Relaxed structures from a DFT study of these cases:
- Zn on Ga's site with added H near the interface of Al2O3 on cation-terminated In0.5Ga0.5As(001)
- Zn on Ga's site near the interface of Al2O3 on cation-terminated In0.5Ga0.5As(001)

They can include metastable forms and reference structures, such as a clean host or a free molecule. Learned potentials proposed many of the starting structures, and made any amorphous part.

A periodic cell (Al58As48Ga27H3In28O98Zn, charge -1, net moment 1 μB), relaxed in HSE06:
263
Lattice="11.849 0 0 0 11.7451 0 0.4268 0.5867 31.418" pbc="T T T"
In 6.517 5.636 0.03
In 0.507 0.1 0.082
Ga 9.09 3.128 0.075
O 7.872 10.578 0.125
Ga 2.677 3.301 0.242
In 11.42 6.605 0.275
In 6.146 0.048 0.461
Ga 2.933 9.161 0.847
Ga 8.971 9.263 0.843
As 4.403 4.727 1.52
As 7.655 1.805 1.65
As 10.265 4.699 1.651
As 1.695 1.669 1.836
As 1.552 7.467 1.817
As 7.537 7.458 1.757
As 10.563 10.763 1.873
As 4.444 10.618 2.013
In 0.054 3.215 3.127
In 5.942 3.26 3.085
Ga 9.035 0.36 3.213
Ga 3.112 6.078 3.183
Ga 8.901 6.066 3.248
In 6.016 8.957 3.301
In 0.097 9.109 3.319
Ga 3.023 0.339 3.402
As 1.696 4.635 4.627
As 7.65 10.543 4.621
As 4.48 1.794 4.719
As 10.322 1.826 4.707
As 7.531 4.624 4.693
As 4.347 7.581 4.727
As 10.317 7.566 4.674
As 1.694 10.541 4.794
In 6.051 0.241 6.14
In 0.109 6.12 6.125
Ga 8.976 9.077 6.131
In 11.895 0.302 6.168
Ga 3.046 3.215 6.159
Ga 8.932 3.214 6.185
In 5.986 6.129 6.175
Ga 3.041 9.07 6.232
As 7.595 1.724 7.648
As 1.669 1.753 7.618
As 4.394 4.668 7.64
As 10.342 4.668 7.604
As 1.657 7.595 7.646
As 7.588 7.635 7.599
As 4.439 10.548 7.632
As 10.323 10.539 7.619
Ga 8.976 6.159 9.04
Ga 3.035 0.269 9.075
Ga 8.969 0.256 9.112
In 5.994 3.205 9.115
In 11.911 3.193 9.115
Ga 3.034 6.132 9.104
In 6.011 9.081 9.126
In 11.91 9.078 9.113
As 4.385 1.731 10.549
As 7.6 4.732 10.516
As 10.339 7.558 10.55
As 1.65 10.573 10.548
As 10.331 1.716 10.585
As 1.647 4.694 10.562
As 4.416 7.58 10.565
As 7.616 10.529 10.587
In 6.024 0.302 12.021
Ga 3.007 3.21 12.002
Ga 8.951 3.261 11.984
Ga 8.984 9.006 12.026
Ga 3.001 9.054 11.966
In 11.885 0.227 12.114
In 11.929 6.137 12.097
In 6.036 6.153 12.078
As 7.564 1.869 13.44
As 4.394 10.506 13.369
As 1.622 1.81 13.49
As 10.349 4.635 13.547
As 4.398 4.658 13.469
As 1.679 7.634 13.54
As 10.325 10.402 13.492
As 7.633 7.595 13.581
H 9.655 1.5 13.675
Ga 3.059 0.276 14.756
Zn 9.143 0.331 14.867
Ga 3.067 6.129 14.926
In 6.015 9.188 14.93
In 5.941 3.22 15.002
In 11.824 8.971 15.044
In 11.902 3.202 15.134
Ga 9.012 6.073 15.057
As 1.59 10.705 16.22
As 4.506 1.476 16.328
As 7.516 10.833 16.27
As 4.513 7.579 16.366
As 7.64 4.547 16.516
As 1.779 4.712 16.474
As 10.397 1.609 16.582
As 10.386 7.443 16.674
Ga 2.906 9.062 17.402
Ga 8.752 9.142 17.472
Ga 3.094 2.922 17.63
In 6.428 6.457 17.78
In 0.434 0.532 18.028
Ga 8.902 2.855 18.044
In 6.137 0.371 18.241
O 1.552 7.996 18.166
In 0.502 6.193 18.274
O 7.399 8.163 18.382
O 1.677 2.127 18.613
O 7.869 1.511 18.942
O 4.366 3.339 18.952
H 9.542 3.817 19.089
O 2.85 10.021 19.092
O 8.781 10.153 19.129
O 3.412 6.024 19.523
O 4.41 0.698 19.599
Al 1.392 8.988 19.591
Al 7.253 9.289 19.75
O 5.757 10.225 19.696
O 0.759 4.634 19.759
Al 4.62 4.843 19.791
O 6.104 5.841 19.783
O 11.545 9.339 19.846
O 11.7 11.756 19.96
Al 1.202 2.973 20.077
Al 10.232 10.637 20.122
Al 4.088 10.788 20.137
O 11.832 6.968 20.477
Al 4.429 2.251 20.564
Al 8.058 1.482 20.75
O 11.52 2.503 20.83
O 6.323 2.216 20.916
Al 3.144 6.821 20.997
O 2.313 8.329 20.954
O 9.623 0.496 21.115
O 2.648 2.943 21.098
Al 0.507 5.523 21.239
O 7.251 8.205 21.193
Al 6.246 6.715 21.348
Al 11.058 8.347 21.338
O 4.806 4.035 21.379
O 9.646 9.548 21.421
O 8.618 3.098 21.516
Al 11.478 0.834 21.61
O 3.235 10.636 21.799
Al 10.348 3.285 21.943
Al 6.761 3.695 21.912
O 7.4 11.944 21.933
O 2.17 5.67 21.996
O 4.601 6.937 21.985
O 4.357 1.212 22.171
O 11.012 4.912 22.23
O 1.293 0.934 22.39
Al 3.123 4.091 22.432
O 6.983 5.446 22.353
O 9.943 7.396 22.473
Al 8.544 8.557 22.489
O 0.388 9.052 22.527
Al 2.205 9.263 22.466
Al 6.038 1.109 22.602
Al 9.037 11.496 22.796
Al 2.923 12.129 22.807
O 10.92 11.449 23.023
O 11.057 2.346 23.271
O 6.576 2.707 23.364
Al 10.333 6.03 23.48
O 1.659 3.753 23.611
O 2.93 8.107 23.627
O 4.203 4.768 23.695
O 8.597 9.967 23.661
Al 1.076 2.071 23.783
Al 3.854 6.57 23.788
O 7.647 7.694 23.834
Al 11.854 10.227 23.81
O 8.9 1.157 23.957
Al 7.339 5.99 24.033
O 1.832 10.329 24.07
O 9.005 5.184 24.245
O 6.223 0.471 24.379
O 2.845 1.288 24.357
O 11.796 6.362 24.443
Al 7.394 1.775 24.587
Al 1.23 5.112 24.721
O 5.31 6.819 24.743
Al 10.357 1.694 24.911
Al 8.217 8.949 25.088
Al 2.439 8.976 25.087
O 12.136 1.469 25.238
Al 5.079 4.689 25.242
O 6.843 4.806 25.244
O 2.671 5.947 25.25
O 11.068 9.564 25.235
O 6.394 9.559 25.399
O 9.515 7.578 25.555
Al 8.575 4.152 25.719
Al 11.44 7.774 25.7
O 10.276 3.369 25.805
Al 3.739 1.484 25.878
Al 5.433 8.172 25.891
Al 6.129 11.245 25.859
O 7.879 2.527 26.046
O 4.657 3.057 25.965
O 1.284 8.316 26.209
O 3.764 8.769 26.21
O 9.795 0.514 26.295
O 1.072 4.318 26.308
O 4.63 11.837 26.545
O 8.634 9.714 26.681
Al 10.328 10.516 26.688
Al 0.787 1.059 26.836
O 4.561 5.381 26.906
Al 2.654 5.12 27.011
O 2.439 1.5 27.12
Al 11.465 3.671 27.095
O 11.172 6.578 27.054
Al 9.41 6.667 27.054
O 6.6 7.489 27.086
O 12.141 11.187 27.059
O 6.996 12.065 27.218
O 8.741 5.068 27.256
Al 8.5 1.31 27.379
Al 2.639 8.104 27.587
Al 4.88 3.686 27.73
O 11.598 2.074 27.877
O 1.955 6.465 27.98
Al 7.666 8.858 28.021
Al 5.623 6.352 28.127
O 3.131 3.826 28.204
O 10.863 9.465 28.204
Al 12.146 6.215 28.446
O 4.198 7.578 28.403
O 6.099 9.717 28.445
Al 5.454 12.14 28.351
O 4.944 2.119 28.47
O 8.756 2.699 28.524
O 6.276 4.642 28.478
O 8.894 7.483 28.462
Al 0.412 10.413 28.603
Al 8.014 4.249 28.72
O 11.787 4.503 28.687
O 2.006 9.538 28.677
Al 3.115 1.971 28.754
O 9.276 12.096 28.851
O 3.753 11.918 29.139
Al 10.654 1.372 29.243
Al 10.022 8.49 29.448
Al 5.228 8.575 29.423
O 8.483 9.535 29.49
O 11.477 7.2 29.676
O 11.813 11.754 29.725
O 6.2 7.12 29.755
Al 3.068 10.488 29.752
Al 8.097 11.182 29.779
O 6.541 12.047 29.835
O 1.746 2.129 29.911
Al 0.663 3.532 30.018
O 8.323 4.765 30.44
O 10.91 2.674 30.553
O 4.211 9.388 30.575
H 4.144 3.232 30.688
O 1.51 4.637 31.07
O 10.448 8.79 31.179
O 2.179 10.784 31.236

A periodic cell (Al58As48Ga27H3In28O98Zn, charge -2), relaxed in HSE06:
263
Lattice="11.849 0 0 0 11.7451 0 0.4268 0.5867 31.418" pbc="T T T"
In 6.508 5.647 0.036
In 0.502 0.099 0.099
Ga 9.08 3.131 0.071
O 7.867 10.586 0.127
Ga 2.679 3.308 0.247
In 11.408 6.616 0.279
In 6.139 0.056 0.465
Ga 8.963 9.27 0.85
Ga 2.929 9.165 0.853
As 4.398 4.735 1.518
As 7.651 1.814 1.647
As 10.259 4.7 1.644
As 1.692 1.678 1.836
As 1.545 7.471 1.815
As 7.53 7.465 1.757
As 10.557 10.768 1.875
As 4.439 10.624 2.012
In 0.053 3.227 3.133
In 5.942 3.272 3.089
Ga 9.032 0.37 3.218
Ga 3.104 6.084 3.188
Ga 8.894 6.066 3.246
In 6.012 8.967 3.308
In 0.095 9.114 3.324
Ga 3.02 0.347 3.403
As 1.695 4.642 4.631
As 7.649 10.554 4.615
As 4.48 1.801 4.708
As 10.322 1.836 4.704
As 7.529 4.632 4.695
As 4.342 7.587 4.722
As 10.315 7.563 4.658
As 1.693 10.549 4.79
In 6.052 0.258 6.142
In 0.099 6.125 6.134
Ga 8.973 9.069 6.118
In 11.899 0.315 6.172
Ga 3.058 3.222 6.163
Ga 8.937 3.22 6.196
In 5.979 6.14 6.184
Ga 3.038 9.078 6.237
As 7.577 1.748 7.643
As 1.679 1.766 7.612
As 4.402 4.668 7.644
As 10.317 4.703 7.609
As 1.653 7.603 7.642
As 7.584 7.648 7.59
As 10.325 10.528 7.586
As 4.439 10.562 7.623
Ga 8.955 0.241 9.058
Ga 3.049 0.285 9.083
In 11.911 3.228 9.087
Ga 3.039 6.139 9.1
Ga 8.88 6.128 9.092
In 6.006 9.088 9.121
In 11.908 9.091 9.115
In 6.069 3.306 9.17
As 10.392 1.639 10.467
As 4.416 1.766 10.517
As 10.319 7.575 10.528
As 1.687 10.553 10.541
As 7.775 4.599 10.639
As 1.654 4.698 10.56
As 4.44 7.562 10.561
As 7.622 10.536 10.568
In 6.04 0.329 11.993
Ga 3.039 3.215 11.999
In 6.129 6.096 11.981
Ga 3.032 9.04 11.959
Ga 9.001 9.032 12.036
In 11.916 0.234 12.084
In 11.933 6.177 12.063
Ga 9.486 2.707 12.521
As 4.411 10.518 13.345
H 10.546 1.813 13.401
As 4.421 4.704 13.434
As 1.659 1.816 13.477
As 7.519 1.765 13.543
As 1.675 7.659 13.535
As 10.291 10.484 13.495
As 10.391 4.751 13.6
As 7.621 7.608 13.56
Ga 3.087 0.284 14.74
Zn 8.957 0.297 14.894
Ga 3.065 6.131 14.907
In 5.987 9.165 14.907
In 5.947 3.25 14.965
In 11.803 9.025 15.014
In 11.908 3.224 15.102
Ga 8.994 6.127 15.066
As 1.598 10.722 16.208
As 4.52 1.502 16.315
As 7.458 10.742 16.339
As 4.492 7.575 16.368
As 10.354 1.604 16.501
As 7.64 4.557 16.508
As 1.803 4.697 16.466
As 10.398 7.469 16.671
Ga 2.886 9.067 17.398
Ga 8.738 9.095 17.511
Ga 3.09 2.913 17.624
In 6.407 6.443 17.776
In 0.389 0.553 17.98
Ga 8.904 2.839 18.011
In 6.117 0.376 18.224
In 0.506 6.178 18.233
O 1.54 7.991 18.17
O 7.403 8.11 18.438
O 1.656 2.125 18.603
O 7.858 1.509 18.934
O 4.354 3.325 18.963
H 9.553 3.781 19.072
O 2.825 10.017 19.097
O 8.758 10.134 19.157
O 3.403 6.015 19.529
O 4.404 0.682 19.606
Al 1.376 8.977 19.595
O 5.722 10.181 19.733
O 0.743 4.637 19.752
Al 4.608 4.833 19.794
O 6.091 5.825 19.793
Al 7.225 9.273 19.767
O 11.534 9.344 19.865
O 11.672 11.763 19.926
Al 1.189 2.975 20.065
Al 10.215 10.632 20.12
Al 4.071 10.772 20.139
O 11.827 6.98 20.494
Al 4.417 2.241 20.56
Al 8.049 1.481 20.737
O 11.515 2.503 20.837
O 6.312 2.211 20.916
Al 3.133 6.818 20.997
O 2.305 8.327 20.961
O 9.614 0.498 21.114
O 2.632 2.94 21.096
Al 0.496 5.526 21.23
O 7.24 8.197 21.219
Al 6.234 6.707 21.35
O 4.793 4.027 21.387
Al 11.048 8.35 21.351
O 9.639 9.56 21.445
O 8.607 3.097 21.514
Al 11.471 0.823 21.582
O 3.217 10.637 21.807
Al 10.338 3.282 21.943
Al 6.75 3.692 21.908
O 7.394 11.943 21.929
O 2.158 5.667 21.997
O 4.589 6.933 21.991
O 4.345 1.214 22.173
O 11.001 4.912 22.224
O 1.278 0.933 22.386
Al 3.112 4.087 22.429
O 6.973 5.442 22.359
O 9.929 7.397 22.483
Al 8.531 8.557 22.5
O 0.38 9.051 22.542
Al 2.193 9.263 22.47
Al 6.029 1.108 22.593
Al 9.032 11.488 22.788
Al 2.91 12.134 22.804
O 10.916 11.453 23.016
O 11.042 2.366 23.287
O 6.569 2.705 23.361
Al 10.327 6.025 23.477
O 1.648 3.751 23.613
O 2.918 8.109 23.634
O 4.188 4.768 23.697
O 8.582 9.968 23.672
Al 1.052 2.073 23.776
Al 3.84 6.57 23.784
Al 11.845 10.233 23.814
O 7.636 7.691 23.85
O 8.896 1.148 23.956
Al 7.339 5.985 24.034
O 1.82 10.331 24.081
O 9 5.182 24.25
O 6.215 0.469 24.375
O 2.831 1.29 24.356
O 11.783 6.36 24.447
Al 7.39 1.77 24.576
Al 1.218 5.109 24.721
O 5.288 6.818 24.75
Al 10.344 1.697 24.913
Al 2.425 8.977 25.092
Al 8.204 8.95 25.096
O 12.123 1.464 25.236
Al 5.067 4.7 25.242
O 6.832 4.81 25.247
O 11.056 9.568 25.239
O 2.656 5.946 25.252
O 6.379 9.561 25.403
O 9.506 7.584 25.565
Al 8.563 4.152 25.726
Al 11.426 7.774 25.703
O 10.263 3.37 25.818
Al 3.729 1.49 25.873
Al 5.419 8.173 25.892
Al 6.12 11.248 25.858
O 7.87 2.524 26.034
O 4.643 3.065 25.965
O 1.27 8.316 26.214
O 3.749 8.77 26.217
O 9.784 0.517 26.3
O 1.059 4.316 26.309
O 4.621 11.844 26.541
O 8.62 9.718 26.685
Al 10.316 10.519 26.689
Al 0.779 1.058 26.833
O 4.546 5.386 26.909
Al 2.64 5.12 27.01
O 2.43 1.501 27.117
Al 11.457 3.67 27.102
O 11.161 6.576 27.059
Al 9.398 6.67 27.061
O 6.585 7.492 27.088
O 12.133 11.187 27.062
O 6.988 12.066 27.219
O 8.721 5.074 27.259
Al 8.488 1.317 27.382
Al 2.627 8.103 27.591
Al 4.865 3.69 27.73
O 11.589 2.07 27.878
O 1.943 6.464 27.982
Al 7.652 8.864 28.024
Al 5.607 6.357 28.132
O 3.117 3.826 28.202
O 10.851 9.467 28.202
O 4.184 7.579 28.41
O 6.082 9.721 28.442
Al 5.447 12.143 28.351
O 4.933 2.121 28.467
O 8.706 2.707 28.519
O 6.254 4.65 28.484
Al 12.134 6.215 28.452
O 8.88 7.49 28.466
Al 0.406 10.407 28.603
Al 7.99 4.26 28.724
O 11.778 4.502 28.691
O 1.999 9.536 28.68
Al 3.104 1.971 28.754
O 9.275 12.11 28.858
O 3.744 11.918 29.135
Al 10.671 1.355 29.253
Al 10.01 8.497 29.45
Al 5.217 8.579 29.425
O 8.472 9.546 29.486
O 11.466 7.206 29.676
O 11.817 11.742 29.73
O 6.193 7.128 29.755
Al 3.059 10.491 29.755
Al 8.094 11.194 29.784
O 6.534 12.051 29.834
O 1.733 2.124 29.905
Al 0.658 3.531 30.023
O 8.313 4.775 30.439
O 10.904 2.671 30.547
O 4.203 9.392 30.577
H 4.132 3.229 30.683
O 1.51 4.638 31.064
O 10.439 8.801 31.176
O 2.175 10.788 31.239

A periodic cell (Al58As48Ga27H3In28O98Zn, charge -2), relaxed in HSE06:
263
Lattice="11.849 0 0 0 11.7451 0 0.4268 0.5867 31.418" pbc="T T T"
In 6.517 5.637 0.038
In 0.496 0.107 0.088
Ga 9.089 3.133 0.075
O 7.874 10.59 0.12
Ga 2.675 3.305 0.241
In 11.423 6.612 0.274
In 6.147 0.057 0.463
Ga 8.97 9.271 0.839
Ga 2.929 9.171 0.855
As 4.405 4.726 1.521
As 10.27 4.702 1.646
As 7.66 1.81 1.652
As 1.696 1.673 1.833
As 1.555 7.47 1.818
As 7.54 7.463 1.753
As 10.562 10.765 1.874
As 4.449 10.622 2.014
In 0.062 3.223 3.13
In 5.948 3.262 3.091
Ga 9.04 0.361 3.222
Ga 3.118 6.078 3.188
Ga 8.907 6.069 3.245
In 6.021 8.96 3.304
In 0.101 9.113 3.323
Ga 3.025 0.341 3.403
As 1.703 4.637 4.63
As 7.657 10.54 4.622
As 4.484 1.793 4.713
As 10.339 1.826 4.703
As 7.541 4.628 4.69
As 4.356 7.579 4.726
As 10.324 7.565 4.667
As 1.703 10.54 4.793
In 6.048 0.236 6.142
In 0.12 6.131 6.132
Ga 8.986 9.069 6.136
In 11.911 0.304 6.179
Ga 3.055 3.209 6.165
Ga 8.951 3.215 6.18
In 5.996 6.129 6.183
Ga 3.049 9.065 6.241
As 1.699 1.739 7.627
As 7.613 1.716 7.618
As 4.405 4.662 7.636
As 10.359 4.67 7.597
As 7.602 7.628 7.604
As 4.443 10.542 7.636
As 10.346 10.523 7.608
As 1.665 7.597 7.656
Ga 3.031 0.23 9.12
Ga 8.982 0.241 9.086
In 6.024 3.195 9.095
In 11.938 3.194 9.106
Ga 3.045 6.122 9.111
Ga 8.992 6.145 9.053
In 6.021 9.078 9.131
In 11.949 9.106 9.145
As 4.45 1.702 10.525
As 10.326 1.723 10.523
As 7.62 4.704 10.514
As 10.362 7.559 10.54
As 1.68 4.671 10.574
As 4.419 7.578 10.56
As 7.636 10.526 10.574
As 1.596 10.633 10.625
Ga 2.99 9.073 11.947
Ga 3.11 3.194 11.982
Ga 8.976 3.222 12.005
Ga 8.995 8.998 12.025
In 6.086 0.313 12.051
In 11.957 6.142 12.093
In 6.067 6.154 12.051
In 11.771 0.396 12.278
As 4.463 10.451 13.347
As 4.465 4.654 13.449
As 1.84 1.744 13.467
H 10.738 1.704 13.514
As 7.662 1.794 13.489
As 10.329 4.683 13.513
As 1.705 7.629 13.541
As 10.284 10.394 13.514
As 7.636 7.586 13.577
In 11.671 2.845 14.825
Ga 3.178 11.943 14.773
Ga 3.075 6.067 14.911
Zn 9.009 11.997 14.894
In 6.006 3.172 14.955
Ga 9.013 6.079 15.048
In 11.821 8.972 15.03
In 5.976 9.095 14.959
As 1.735 4.461 16.209
As 1.618 10.679 16.215
As 4.57 1.455 16.34
As 7.45 10.725 16.329
As 4.445 7.525 16.412
As 7.656 4.528 16.504
As 10.33 1.472 16.612
As 10.398 7.417 16.664
Ga 2.823 9.012 17.49
Ga 8.744 9.083 17.517
Ga 3.094 2.884 17.588
In 6.413 6.419 17.767
In 0.456 0.488 18.033
Ga 8.895 2.809 18.026
In 0.625 5.985 17.95
O 1.492 7.857 18.188
In 6.111 12.075 18.262
O 7.392 8.102 18.427
O 1.649 2.146 18.594
O 7.841 1.488 18.949
O 4.34 3.323 18.947
H 9.543 3.763 19.076
O 2.741 9.932 19.133
O 8.729 10.129 19.174
O 3.429 6.025 19.535
O 4.354 0.662 19.617
O 0.727 4.711 19.705
Al 1.196 8.664 19.705
O 5.683 10.175 19.703
Al 4.618 4.825 19.784
O 6.109 5.813 19.793
Al 7.193 9.271 19.751
O 11.417 9.341 19.848
Al 1.181 3.03 20.037
O 11.675 11.765 19.968
Al 3.996 10.736 20.118
Al 10.183 10.674 20.123
Al 4.396 2.236 20.551
O 11.996 7.166 20.614
Al 8.044 1.492 20.747
O 11.52 2.543 20.819
O 6.302 2.212 20.911
Al 3.184 6.819 21.015
O 2.383 8.333 21.002
O 9.615 0.54 21.117
O 2.618 2.977 21.077
Al 0.531 5.605 21.195
O 7.237 8.213 21.216
Al 6.251 6.706 21.346
O 4.796 4.033 21.381
Al 11.008 8.446 21.416
O 8.602 3.123 21.503
O 9.604 9.672 21.519
Al 11.471 0.862 21.591
O 3.221 10.663 21.825
Al 10.34 3.329 21.916
Al 6.745 3.7 21.898
O 7.388 11.946 21.926
O 2.184 5.672 21.989
O 4.624 6.938 22.016
O 4.334 1.256 22.181
O 11.006 4.978 22.157
O 1.278 0.962 22.393
Al 3.12 4.099 22.426
O 6.992 5.447 22.354
O 9.907 7.447 22.477
Al 8.491 8.601 22.522
O 0.39 9.145 22.537
Al 2.213 9.289 22.479
Al 6.022 1.119 22.584
Al 9.036 11.479 22.78
Al 2.91 12.159 22.808
O 10.915 11.51 23.057
O 11.042 2.414 23.27
O 6.568 2.716 23.353
Al 10.338 6.056 23.446
O 1.651 3.776 23.613
O 4.194 4.781 23.701
O 2.923 8.129 23.654
O 8.552 9.992 23.713
Al 1.054 2.104 23.774
Al 3.842 6.585 23.796
Al 11.869 10.298 23.84
O 8.888 1.164 23.94
O 7.622 7.703 23.859
Al 7.367 5.988 24.021
O 1.839 10.362 24.111
O 9.026 5.198 24.233
O 6.206 0.483 24.372
O 2.831 1.319 24.359
O 11.787 6.386 24.429
Al 7.387 1.782 24.568
Al 1.219 5.13 24.719
O 5.277 6.82 24.781
Al 10.344 1.699 24.883
Al 2.432 8.999 25.109
Al 8.192 8.958 25.118
O 12.121 1.476 25.224
Al 5.081 4.728 25.243
O 6.851 4.825 25.238
O 11.062 9.586 25.237
O 2.657 5.959 25.26
O 6.371 9.568 25.423
O 9.503 7.599 25.568
Al 8.577 4.157 25.713
Al 11.429 7.795 25.7
O 10.265 3.373 25.806
Al 3.734 1.51 25.871
Al 5.415 8.179 25.914
Al 6.115 11.262 25.853
O 7.869 2.534 26.031
O 4.655 3.083 25.965
O 1.272 8.329 26.222
O 3.75 8.786 26.238
O 9.785 0.522 26.285
O 1.056 4.332 26.306
O 4.62 11.86 26.543
O 8.622 9.724 26.703
Al 10.315 10.529 26.689
Al 0.78 1.071 26.822
O 4.554 5.395 26.92
Al 2.644 5.13 27.008
O 11.166 6.586 27.049
O 2.43 1.515 27.114
Al 11.454 3.677 27.093
Al 9.404 6.676 27.058
O 6.593 7.498 27.102
O 12.134 11.201 27.059
O 6.986 12.075 27.215
O 8.736 5.075 27.252
Al 8.492 1.319 27.365
Al 2.629 8.113 27.601
Al 4.871 3.699 27.727
O 11.592 2.08 27.872
O 1.948 6.471 27.985
Al 7.66 8.862 28.039
Al 5.615 6.36 28.141
O 3.12 3.835 28.2
O 10.859 9.473 28.202
Al 5.449 12.157 28.349
Al 12.137 6.22 28.442
O 4.189 7.585 28.419
O 4.934 2.133 28.47
O 8.743 2.705 28.513
O 6.271 4.65 28.481
O 8.891 7.487 28.471
O 6.098 9.722 28.467
Al 0.407 10.423 28.601
Al 3.105 1.981 28.749
Al 8.008 4.257 28.717
O 11.776 4.509 28.686
O 1.999 9.548 28.686
O 9.272 12.102 28.842
O 3.747 11.927 29.136
Al 10.652 1.375 29.238
Al 10.024 8.498 29.45
Al 5.223 8.581 29.437
O 8.485 9.541 29.5
O 11.474 7.206 29.674
O 11.808 11.759 29.726
O 6.194 7.125 29.767
Al 3.063 10.5 29.758
Al 8.093 11.191 29.775
O 6.54 12.062 29.833
O 1.738 2.134 29.906
Al 0.658 3.538 30.015
O 8.322 4.768 30.437
O 10.905 2.678 30.546
O 4.204 9.399 30.582
H 4.136 3.24 30.68
O 1.508 4.643 31.064
O 10.456 8.8 31.177
O 2.178 10.798 31.242
